Calculated properties

[G0W0@ωB97X-D3(BJ)//ωB97X-D3(BJ)] gaseous MoCl2Br3, name: tribromodichloromolybdenum (remark: not checked against measurements): binding energy of occupied level 13 counted down from the HOMO, degenerate levels counted once = 13.3 eV, binding energy of occupied level 14 counted down from the HOMO, degenerate levels counted once = 13.8 eV, binding energy of occupied level 15 counted down from the HOMO, degenerate levels counted once = 14.0 eV, binding energy of occupied level 16 counted down from the HOMO, degenerate levels counted once = 14.9 eV, binding energy of occupied level 17 counted down from the HOMO, degenerate levels counted once = 24.0 eV, binding energy of occupied level 18 counted down from the HOMO, degenerate levels counted once = 24.3 eV